Simulation summary

crystal; system; functional; remark; Arrhenius activation energy of molecular desorption (400 °C) [eV]; log10 of the prefactor of molecular desorption in s⁻¹ (400 °C); log10 of the rate constant of molecular desorption in s⁻¹ (250 °C); log10 of the rate constant of molecular desorption in s⁻¹ (400 °C); log10 of the rate constant of molecular desorption in s⁻¹ (550 °C)
pristine Ru(0001); "MoCl5 adsorbed on a full inhibitor layer of aniline (bound by aniline → C6H6N* + ½ H2; 1.9 per nm²), less one molecule per cell,, 1.57 nm² cell"; transition-state theory on r2SCAN+rVV10; "not checked against measurements; with estimated vibrations"; 6.11; 18.6; -40.3; -27.1; -18.8